formula & symmetry & functional & spin-orbit-induced spin splitting in the valence band [meV] & conduction band spin-splitting energy [meV] \\
\hline
C6H5FN2O4 & Pc, no. 7 & r²SCAN+SOC & 0.00 & 0.00 \\
HfTaP3O12 & R3c, no. 161 & r²SCAN+SOC & 0.00 & 0.00 \\